Calculated properties

r2SCAN+rVV10 predicts that β-Cu2HgI4 [I-42m] has a ρ_calc of 6.18 g/cm³, an energy above the convex hull of competing phases of 5 meV per atom and a cohesive energy of 2.36 eV/atom. As measured, it has a density of 6.116 g/cm³ (tetragonal (red)).